Calculated properties

When θ-Ni2Si is calculated with r²SCAN, the field gradient Vzz (Si) is 3.72 ×10²¹ V/m² and the field gradient's asymmetry (Si) is 0.00. When hexagonal LaPd6Ge4 (P-6m2) is calculated with r²SCAN, the states at the Fermi level per eV per atom of its element (La 5d) is 0.85, the states at the Fermi level per eV per atom of its element (La 4f) is 0.060, the states at the Fermi level per eV per atom of its element (Pd 4d) is 0.33, the states at the Fermi level per eV per atom of its element (Ge 4s) is 0.055 and the states at the Fermi level per eV per atom of its element (Ge 4p) is 0.47. We ran r²SCAN on cubic Ce2Rh6P (Fm-3m) and found that its plasma frequency is 2.93 eV, its rms Fermi velocity is 2.89 ×10⁵ m/s and its resistivity times mean free path is 18.2 ×10⁻¹⁶ Ω m². We ran r²SCAN on cubic CeRh2 (Fd-3m) and found that its magnetic moment is 0.25 μB/atom. When monoclinic Tl3Tb2DyTe6 (C2/m) is calculated with r2SCAN+rVV10 shifted to the HSE06 gap, the refractive index at long wavelengths is 3.01, the electronic permittivity is 9.09, the refractive index at 589 nm is 3.53, the birefringence at long wavelengths is 0.066, the birefringence at 589 nm is 0.065 and the onset of direct absorption at 1 per μm is 2.31 eV. When Ba5B4TeO14 (P4/mnc) is calculated with r²SCAN, the field gradient Vzz (B) is 2.63 ×10²¹ V/m², the field gradient's asymmetry (B) is 0.56, the quadrupole coupling size (B) is 2.58 MHz, the highest NQR line (B) is 1.35 MHz, the field gradient Vzz (Te) is -26.4 ×10²¹ V/m² and the field gradient's asymmetry (Te) is 0.00. When trigonal LiPbBiBr6 (P-31c) is calculated with r2SCAN+rVV10, the energy above hull is 19 meV/atom, the cohesive energy is 2.88 eV/atom, the density is 5.27 g/cm³ and the formation energy with spin-orbit coupling is -1.006 eV/atom. We ran r2SCAN+U on triclinic LiBaNpF8 (P1) and found that its electrons per atom (filled shells, F 2p) is 5.5 and its band centre from the valence band top (filled shells, F 2p) is -2.41 eV.